- bare copper(111), inhibitor layer of hexafluoroacetylacetone (enol) (bound by Hhfac → C5HO2F6* + ½ H2), 1.48 nm² supercell: optB88-vdW//r²SCAN+rVV10 (remark: r2SCAN+rVV10 missed its lab check on layers' densities and losses) saturation coverage, until sites run out or further molecules gain over 0.5 eV less than the first 2.7 molecules per nm²
- bare ruthenium(0001), inhibitor layer of butanal (bound by butanal → C4H7O* + ½ H2), 1.57 nm² supercell: rev-vdW-DF2//r²SCAN+rVV10 (remark: r2SCAN+rVV10 missed its lab check on layers' densities and losses) saturation coverage, until sites run out or further molecules gain over 1.3 eV less than the first 3.8 molecules per nm²
- methylated a-SiO2 (SiOCH model) with 2.8 Si-CH3 and 1.4 OH per nm², inhibitor layer of acetylacetone (enol) (bound by Hacac + OH* → C5H7O2* + H2O), 1.45 nm² supercell: HSE06-D3(BJ)//r²SCAN+rVV10 (remark: r2SCAN+rVV10 missed its lab check on layers' densities and losses; another form might fill its gaps; one patch of a glass that a learned potential made; the slab may have a lower form; this layer may not form) saturation coverage, until sites run out or further molecules gain over 0.8 eV less than the first 0.7 molecules per nm²
- amorphous Si3N4 with 4.3 NH2 and 4.3 NH per 100 Å² of surface, inhibitor layer of dichlorodimethylsilane (bound by SiMe2Cl2 + H* → SiC2H6Cl* + HCl), 1.16 nm² supercell: r²SCAN+rVV10 (remark: this method missed its lab check on layers' densities and losses; one patch of a glass that a learned potential made; the slab has a lower form) saturation coverage, until sites run out or further molecules gain over 0.5 eV less than the first 2.6 molecules per nm²
- clean (100) surface of TiN, inhibitor layer of ethanethiol (bound by EtSH → C2H5S* + ½ H2), 1.78 nm² supercell: RPBE//r²SCAN+rVV10 (remark: r2SCAN+rVV10 missed its lab check on layers' densities and losses) saturation coverage, until sites run out or further molecules gain over 0.6 eV less than the first 4.5 molecules per nm²
- amorphous Al2O3 with 7.2×10¹⁴ OH/cm², inhibitor layer of CF3C2H4SH (bound by CF3C2H4SH + OH* → C3H4SF3* + H2O), 1.11 nm² supercell: rev-vdW-DF2//r²SCAN+rVV10 (remark: r2SCAN+rVV10 missed its lab check on layers' densities and losses; one patch of a glass that a learned potential made; the full layer is unfavourable at 200 °C and 100 Pa; the slab has a lower form) saturation coverage, until sites run out or further molecules gain over 0.5 eV less than the first 2.7 molecules per nm²
- bare tungsten(110), inhibitor layer of octylphosphonic acid (bound by OctPO3H2 → PC8H18O3* + ½ H2), 1.48 nm² supercell: rev-vdW-DF2//r²SCAN+rVV10 (remark: r2SCAN+rVV10 missed its lab check on layers' densities and losses; its electronic state is in doubt) saturation coverage, until sites run out or further molecules gain over 2.0 eV less than the first 5.4 molecules per nm²
- amorphous HfO2 with 6.7×10¹⁴ OH/cm², inhibitor layer of 1-hexyne (bound by BuCCH + OH* → C6H9* + H2O), 1.19 nm² supercell: r²SCAN+rVV10 (remark: this method missed its lab check on layers' densities and losses; one patch of a glass that a learned potential made; the full layer is unfavourable at 200 °C and 100 Pa) saturation coverage, until sites run out or further molecules gain over 0.7 eV less than the first 5.0 molecules per nm²
- bare C54-TiSi2(001), inhibitor layer of (dimethylamino)trimethylsilane (bound by SiMe3(NMe2) → SiC3H9* + C2H6N*), 1.57 nm² cell: RPBE//r²SCAN+rVV10 (remark: r2SCAN+rVV10 missed its lab check on layers' densities and losses; the slab has a lower form) saturation coverage, until sites run out or further molecules gain over 0.5 eV less than the first 1.3 molecules per nm²
- bare molybdenum(110), inhibitor layer of acetone (bound by acetone → C3H5O* + ½ H2), 1.54 nm² supercell: optB88-vdW//r²SCAN+rVV10 (remark: r2SCAN+rVV10 missed its lab check on layers' densities and losses) saturation coverage, until sites run out or further molecules gain over 1.8 eV less than the first 5.2 molecules per nm²